Simulation summary

crystal  symmetry  case  functional  remark  result
rocksalt AlN co-doped with 2.08% Be on the cation sublattice and 2.08% O on the anion sublattice  -  relaxed lattice parameters and positions (zero stress), one Al47BeN47O SQS, no configurational averaging  r2SCAN+rVV10  not checked against measurements  cell length a 4.030 Å
atomic H on the Nb(110) surface  -  1.6 H atoms/nm², most stable site  rev-vdW-DF2  this method missed its lab check on pure metals  ΔE_ads for ½ H2(g) + * → H* (negative if exothermic) -0.91 eV
gaseous BH3(OMe2)  -  name: (dimethyl ether)trihydridoboron  CCSD(T)//ωB97X-D3(BJ)  not checked against measurements; the ion is at best metastable  VDE (anion optimizes to a loose complex of fragments) 0.21 eV
P21/c Hf0.5Zr0.5O2 co-doped with 3.12% La and 3.12% Al on the cation sublattice, charge-compensated by vacancies on 1.56% of O sites  -  relaxed lattice parameters and positions (zero stress), one Hf15Zr15LaAlO63 SQS, no configurational averaging  r2SCAN+rVV10  not checked against measurements  average high-frequency dielectric constant ε_∞ 4.68
clean TiN(100)  -  bis(ethylcyclopentadienyl)ruthenium adsorbed on a full inhibitor layer of butanethiol (bound by BuSH → C4H9S* + ½ H2; 5.6 per nm²), less one molecule per cell,, 1.78 nm² supercell  transition-state theory on optB88-vdW//r2SCAN+rVV10  not checked against measurements; the reference layer relaxed to a lower form; with estimated vibrations  log10(k_des/s⁻¹) for molecular desorption at 150 °C 9.6; log10(k_des/s⁻¹) for molecular desorption at 250 °C 11.3; log10(k_des/s⁻¹) for molecular desorption at 350 °C 12.4
amorphous InGaZnO4 with 6.9 OH per 100 Å² of surface  -  reaction [C4H9S]* + Hf(NMe2)4 → NMe2* + [C4H9S]Hf(NMe2)3 (Hf(NMe2)4 = tetrakis(dimethylamido)hafnium) at a full inhibitor layer of butanethiol (bound by BuSH + OH* → C4H9S* + H2O; 5.2 per nm²), 1.16 nm² slab cell, gas phase at 10 Pa  transition-state theory on optB88-vdW//r2SCAN+rVV10  not checked against measurements; a higher saddle may lie on the way; from a constrained structure, not a true saddle; one patch of a glass that a learned potential made; the slab has a lower form; with estimated vibrations  Arrhenius activation energy for reaction from the adsorbed state (250 °C) 2.31 eV; common logarithm of the forward reaction rate coefficient (per second, from the adsorbed state) at 250 °C -12.7; common logarithm of the rate coefficient for the reverse process (per second) at 250 °C 0.0; log10 of the reactive sticking coefficient at 250 °C -23.0
Sr-doped, O-deficient tetragonal ZrO2 (P42/nmc) with Sr on 3.12% of cation sites and compensating vacancies on 1.56% of O sites  -  in-plane lattice fixed to the polar phase's (001) plane at 0% biaxial strain, most stable orientation of this phase, one Zr31SrO63 special quasirandom structure  HSE06 on r2SCAN+rVV10 geometries  not checked against measurements  offset of the highest occupied level from that of the polar Pca2_1 film, aligned at the anions -0.08 eV; anion-aligned conduction band edge, with the polar Pca21 film's conduction band edge as zero 0.34 eV
the aqueous cleavage of the Ge-H bond of GeH(SiH3)F-H (a cluster model of SiGe) by HF  -  3 further explicit waters, etchant at 1 mol/L, associative path  ωB97M-V/C-PCM//B3LYP-D4  this method missed its lab check; the change with temperature is unreliable; ωB97M-V's barriers for Ge and SiGe are far above those from measured etch rates  log₁₀(k_TST/s⁻¹) per bond (80 °C, [etchant] = 1 M) -7.9
cubic Al3Sc  #221  random vacancies on the Al sublattice, c = 12.0/100 per lattice site, or 16% relative to Al sites only  DFT-PBEsol  -  typical d_NN(Sc–Sc) 3.98 Å; typical separation of Sc from its nearest Al neighbour 2.84 Å; typical d_NN(Al–Al) 2.82 Å
the reaction CF2* → CF* + F* on Ru(0001) precovered with 3.9 C per nm²  -  1.02 nm² cell  harmonic transition-state theory on r2SCAN+rVV10//rev-vdW-DF2  the same calculation in rev-vdW-DF2 missed its lab check on clean surfaces' barriers; the search may have missed a lower arrangement of the layer  log₁₀ of the forward rate constant k_f (s⁻¹) at 200 °C 10.3; log₁₀ of the forward rate constant k_f (s⁻¹) at 300 °C 10.7; log₁₀ of the forward rate constant k_f (s⁻¹) at 400 °C 11.0; log10 of the reverse rate constant in s⁻¹ at 300 °C, per site at unit coverages 4.4
CuAu-ordered Ga0.5Al0.5As  -  interstitial tantalum, atomically ordered alloy  DFT-r2SCAN  -  nearest-neighbor Ta-Ga distance (charge state +2) 2.64 Å; nearest-neighbor Ta-Ga distance (charge state +1) 2.56 Å; nearest-neighbor Ta-Ga distance (charge state 0) 2.52 Å; nearest-neighbor Ta-Ga distance (charge state -1) 2.51 Å
amorphous In-Ga-Zn oxide (In:Ga:Zn = 2:2:1)  -  O atom (bonded to 2 In and 1 Ga; 2.49 Å from the defect) at interstitial H (charge -1; as H on metal; nearest metals In at 2.0 Å, Ga at 2.1 Å, In at 2.2 Å, Ga at 2.6 Å and Ga at 3.0 Å)  DFT-r2SCAN  not checked against measurements; a learned potential made the glass; usually not the lowest form at this charge; without the cell's charged background, about 0.2 eV higher per unit of positive charge; with the core hole its sign may differ  initial-state chemical shift of the O 1s binding energy from its mean in the defect-free film -0.70 eV; initial-state O 1s core-level binding energy shift relative to the same atom in the defect-free structure -0.16 eV
Bi adsorbed on a freestanding phosphorene monolayer  -  -  rev-vdW-DF2  -  favoured charge state q for E_F in the middle of the gap 0.00 e
a shorted capacitor of wurtzite Al0.67Sc0.33N (0001) between Pt(111) electrodes  -  8 cation planes thick, ordered alloy with zigzag chains of the rarer cation, fcc Pt strained to fit the film, single domain, with 1 N added for each outermost cation at its top interface, polarized toward the top interface  LDA on r2SCAN+rVV10 geometries  not checked against measurements  out-of-plane electric field E_z inside the film (negative if antiparallel to P) -0.1 MV/cm
freestanding (111)-oriented Hf0.5Zr0.5O2 thin film 4 cation layers thick, cut from the ferroelectric orthorhombic Pca2_1 phase  -  1 O²⁻ per 91 Å² in excess on the positive surface with an equal deficit on the negative surface, 1×2 cell, Hf and Zr occupying alternate planes, polar along c  r2SCAN+rVV10  not checked against measurements  ⟨d_M–O⟩ for μ_2-O at the negative polar surface 2.01 Å; mean Bader charge on O atoms coordinated to 2 cations on the negatively poled surface -1.27 e; ⟨d_M–O⟩ for μ_3-O at the negative polar surface 2.16 Å; mean Bader charge on O atoms coordinated to 3 cations on the negatively poled surface -1.34 e; ⟨d_M–O⟩ for μ_4-O at the negative polar surface 2.18 Å; mean Bader charge on O atoms coordinated to 4 cations on the negatively poled surface -1.34 e
gas-phase abstraction Mo((CH3)3CN)2(N(CH3)2)2 + H → Mo(CH3C(CH2)(CH3)N)((CH3)3CN)(N(CH3)2)2 + H2  -  -  ωB97X-D3(BJ)  a species has a lower, rearranged form  charge on Mo in the first product from Hirshfeld population analysis 0.76 e
m-ZrO2 (111) slab in vacuum (P21/c, 5 cation layers)  -  H2O adsorbed on both faces, 1 per 49 Å² on each  r2SCAN+rVV10  not checked against measurements; sensitive to the arrangement of H  absolute value of the vacuum-level discontinuity across the film 0.00 eV; IP − IP_bare (each from the bulk valence band edge and averaged over both faces) -0.14 eV
gaseous Si(NHtBu)2  -  name: bis(tert-butylamido)silicon  ωB97M-V//ωB97X-D3(BJ)  not checked against measurements  IP_vert 8.08 eV; first adiabatic ionization energy 7.45 eV
bare W(110)  -  reaction MoF6 → MoF5* + F* at a full inhibitor layer of bis(dimethylamino)dimethylsilane (bound by SiMe2(NMe2)2 → SiC4H12N* + C2H6N*; 1.3 per nm²), 1.48 nm² cell  optB88-vdW//r2SCAN+rVV10  not checked against measurements; other bonds change too; the inhibitors move aside, over an unknown barrier  E(adsorbed products) − E(separated reactants) -3.79 eV
Si(110) at 1 ML H coverage (one H on every top-layer Si)  -  reaction B2H6 → B2H5* + H* (opening one of the surface's Si-Si bonds), 1.25 nm² supercell  r2SCAN+rVV10  -  B–Si bond length of the newly formed bond in the product 2.01 Å; H–Si bond length of the newly formed bond in the product 1.49 Å
SiC adsorbed on Si-terminated MnP-type RhSi(011) (axes b < a < c)  -  -  rev-vdW-DF2  this method missed its lab check; the surface itself rearranges  formation energy w.r.t. CH4(g) + SiH4(g) + H2(g) 2.33 eV
ionizing collision of an electron with a free MnF3 molecule producing MnF2 + F⁺ + 2e  -  -  CCSD(T)//ωB97X-D3(BJ)  not checked against measurements  0 K thermochemical threshold energy 20.38 eV
gas-phase ligand exchange between BCl3 and Al(CH3)3 to form BCl2CH3 and Al(CH3)2Cl  -  -  transition-state theory with Eckart tunneling on ωB97M-V//ωB97X-D3(BJ)  not checked against measurements; overstated, as the saddle lies below the reactants  log10 k_HPL at 100 °C (k in cm³/molecule/s) -15.3; log10 k_HPL at 200 °C (k in cm³/molecule/s) -15.1; log10 k_HPL at 300 °C (k in cm³/molecule/s) -14.9; log10 k_HPL at 400 °C (k in cm³/molecule/s) -14.8
clean Ge(100)-p(2×2) surface with buckled dimers  -  etch step PF3(g) → F (on 1 Ge) + PF2 (on 1 Ge) (PF3 breaking its P-F bond), 1.28 nm² surface cell  r2SCAN+rVV10  not checked against measurements  ΔE_ads prior to reaction (< 0 when bound) -0.78 eV; E_rxn (product minus isolated reactants) -0.59 eV